{"formula": "HCOOH adsorbed on hydroxylated bixbyite In2O3(111), with 3.4 bridging OH per nm²", "case": "coverage 0.56 per nm², intact", "xc": "r2SCAN+rVV10", "remark": "at best metastable, as a reacted form is lower in r2SCAN+rVV10", "shortest bond from adsorbate O to surface In [Å]": 2.12, "shortest bond from adsorbate C to surface O [Å]": 1.42, "shortest hydrogen bond (O-H···O, from the adsorbate's H to the acceptor) [Å]": 1.75, "largest change in C-O bond length on adsorption [Å]": 0.140, "largest change in O-H bond length on adsorption [Å]": 0.027, "largest change in C-H bond length on adsorption [Å]": 0.002}